Computed values

Compound & System & Theory & Remark & Result \\
\hline
amorphous indium-gallium oxide (1:5 In:Ga) & O atom (bonded to 1 In and 2 Ga; 2.54 Å from the defect) at interstitial H (charge -1; as a hydroxyl; nearest metals Ga at 2.5 Å, Ga at 2.5 Å, Ga at 2.6 Å, Ga at 2.6 Å and Ga at 3.0 Å) & HSE06 on r²SCAN geometries & such values missed their lab check; a learned potential made the glass; metals trap two of the electrons, and in HSE06 such forms are almost never as stable as charge +1; the sign means little, as η is near 1 & quadrupole coupling C_Q of ¹⁷O 5.21 MHz \\
zinc-blende SiGe & Ag$_\text{Si}$ center, an ordered alloy, charge +1, spin 1, about Cs symmetry, nucleus: Ge with 3 Si at 2.38 to 2.39 Å and 1 Ag at 2.52 Å, with the most spin & HSE06 & the isotropic part lacks core polarization & isotropic ⁷³Ge hyperfine coupling a -21.7 MHz; axial ⁷³Ge hyperfine coupling b (A∥ = a + 2b) -7.97 MHz \\